| crystal | functional | remark | result |
|---|---|---|---|
| P63/mmc LaSeF(0001) grown on Cmcm DyCl3(010) | r2SCAN+rVV10 with HSE06 band edges | 4f levels left out | VBO (LaSeF relative to DyCl3) 4.00 eV; CBO (LaSeF relative to DyCl3) 1.66 eV |
| Cmce P(010) grown on Fm-3m HoN(100) | r2SCAN+rVV10 with HSE06 band edges | 4f levels left out | VBO (P relative to HoN) -0.15 eV; CBO (P relative to HoN) -0.59 eV |
| P212121 Ag2GeO3(010) grown on P42/mnm TiO2(101) | r2SCAN+rVV10 with HSE06 band edges | - | VBO (Ag2GeO3 relative to TiO2) 0.25 eV; CBO (Ag2GeO3 relative to TiO2) -1.89 eV |
| F-43m SiGe(110) grown on R3c BiFeO3(11-20) | r2SCAN+rVV10 with HSE06 band edges | - | VBO (SiGe relative to BiFeO3) 2.73 eV; CBO (SiGe relative to BiFeO3) 0.36 eV |